Calculations on the point defect Zn_Ni (next to 4 B, 4 Fe and 7 Ni) in B2FeNi3 (space group C2) (16.7% Zn-doped) with PBEsol+DMFT yield a largest local d moment surviving at long times in the paramagnet of 1.145 Bohr magnetons and a largest instantaneous d-shell magnetic moment of 1.995 Bohr magnetons.

Calculations on AlInMg (100) (space group P4/nmm) (film 6.2 angstroms in thickness) with r2SCAN+rVV10 yield a calculated band gap of 0.00 eV.

With HSE06, we obtain for GaIr2Ni5 (110) (space group Fmmm) (film 8.3 angstroms in thickness) a near-Fermi-level density of states (DOS, window half-width ≈ 0.2 eV) of 0.621 states/eV per atom.

With PBEsol, we obtain for the neutral point defect Vac_Sb (next to 8 Cs and 3 K) in ordered Cs2Rb0.5K0.5Sb (space group P-6m2) (32-atom host supercell) a calculated occupied-unoccupied gap of 0.000 eV.

With optB86b-vdW, we obtain for the neutral point defect H_i in Ag10BaZn2 (space group P-1) (26-atom cell, μ_i = μ_i(pure element)) (remark: doubtful: it includes the strain energy of another functional's geometry) an E_f of 0.20 eV.

With MS-PBEl, we obtain for Al2InPSb2 (space group Imm2) (remark: doubtful) an effective mass of electrons of 0.21 m_0.

With HSE06, we obtain for the neutral point defect Vac_At in AtCa2Sb (space group R-3m) (28-atom cell, μ_i = μ_i(pure element)) (remark: doubtful: it includes the strain energy of another functional's geometry) an E_f of 3.85 eV.

With r2SCAN+rVV10, we obtain for 3R-silver aluminium oxide an E_onset (α = 10 μm⁻¹) of 3.319 eV, a reflectance (589 nm) of 17.86 %, a n(589 nm) of 2.464, an imaginary refractive index (589 nm) of 0.000, a n(193 nm) of 0.955 and an imaginary refractive index (193 nm) of 1.112.

With r2SCAN+rVV10, we obtain for the neutral point defect Vac_W in Fe9HfW2 (space group R-3m) (36-atom host supercell) a near-Fermi-level density of states (DOS, window half-width ≈ 0.4 eV) of 0.666 states/eV per atom, a spin polarisation in the vicinity of the Fermi level of 0.86 %, a net spin magnetic moment per cell of 58.93 Bohr magnetons and a max. atomic spin moment m_s of 2.571 Bohr magnetons.

Calculations on BeTe2Zn (space group Pna21) with PBEsol+U yield a calculated minimum direct band gap of 2.000 eV.

With PBEsol, we obtain for ytterbium dibromide (010) (space group Pnnm) (film 16.9 angstroms in thickness) (remark: doubtful: two programs disagree under PBEsol; 4f levels left out) an ionization energy of 7.38 eV.

With LDA, we obtain for the neutral point defect Vac_Ge (site 4 of 7) in Ge11Si (space group R3) (48-atom host supercell, Si-rich regime) (remark: doubtful: it includes the strain energy of another functional's geometry) an E_f of 2.81 eV.

Calculations on Mn2Cr3AlSe8 (space group R-3m) with HSE12 yield a calculated band gap of 1.45 eV.

With LDA, we obtain for Au3Sb2 (010) (space group Pbam) (film 16.8 angstroms in thickness) a workfunction of 4.86 eV.

With optB88-vdW, we obtain for a 2D sheet of FI2La an ionization energy of 6.49 eV.

With HSE06, we obtain for the neutral point defect Vac_Al (site 1 of 2) in barium aluminum sulfide (space group P4/nbm) (28-atom host supercell) a mean outward displacement of first-shell atoms from the defect site of -0.273 Å and a largest atomic shift in the host crystal of 0.676 Å.

With HISS, we obtain for F6PdTl2 (space group P-3m1) a calculated minimum direct band gap of 4.256 eV and a hole effective mass (harmonic mean over directions) of 1.989 m_0.

With r2SCAN, we obtain for MoNTi (110) (space group I41md) (film 7.4 angstroms in thickness) a near-Fermi-level density of states (DOS, window half-width ≈ 0.2 eV) of 0.777 states/eV per atom.

Calculations on N substituting for S in HgCdSTe (space group R3m) (1 in 7) with HSE06 (remark: doubtful: it includes the strain energy of another functional's geometry) yield a substitutional energy of 4.04 eV.

With vdW-DF2, we obtain for the point defect Al_Pt (next to 6 S) in ordered SnPtS2.5Se1.5 (space group P3m1) (1/6 substitution) a substitutional energy of -1.55 eV.

Calculations on the (100) surface of Au2Zn2In (space group P4/mbm) (11.7 Å film) with HISS+SOC (remark: doubtful: the k-mesh, or the interpolation on it, may be too coarse) yield a near-Fermi-level density of states (DOS, window half-width ≈ 0.2 eV) of 0.320 states/eV per atom.

Calculations on the (110) surface of Rh2In5 (space group C2/m) (11.1 Å film) with r2SCAN yield a surface energy σ of 1.06 J m⁻².

With PBEsol+SOC, we obtain for the point defect Ni_Cu in BaCu2O2 (space group I41/amd) (1/12 substitution) a net spin magnetic moment per cell of 0.993 Bohr magnetons, a max. atomic spin moment m_s of 0.758 Bohr magnetons and a maximum magnitude of the site-projected orbital moment of 0.194 Bohr magnetons.

With optB88-vdW, we obtain for MgO8Sb2SrZn (space group P3) an effective mass of electrons of 0.42 m_0.

With PBEsol, we obtain for a (10-11) film of YSi2 (about 8 Å thick, with Ga for the outermost Si) a near-Fermi-level density of states (DOS, window half-width ≈ 0.2 eV) of 0.438 states/eV per atom.

With LDA, we obtain for a sheet of CrSeI (space group P21/m) (2 layers) a max. atomic spin moment m_s of 3.402 Bohr magnetons.

Calculations on BaCaCuO3 (100) (space group C2/m) (film 18.6 angstroms in thickness) with BEEF-vdW (remark: doubtful) yield a workfunction of 2.39 eV.

Calculations on the (0001) surface of NbMo3 (space group R-3m) (5.5 Å film) with PBEsol yield a workfunction of 3.92 eV.

With SevenNet-0 (machine-learned potential), we obtain for the point defect Sn_Ir in CuIrS2 (space group P21/m) (1/8 substitution) a substitutional energy of -0.11 eV.

Calculations on O7Sb2Si2 (space group C2/m) with GW (G₀W₀@HSE06) yield a calculated band gap of 4.19 eV.

With r2SCAN, we obtain for BiCY3 (space group P4/mbm) a calculated band gap of 0.00 eV.

With PBEsol, we obtain for chalcopyrite CdSb2Si (110) (film 6.7 angstroms in thickness) an electron affinity (EA) of 4.78 eV.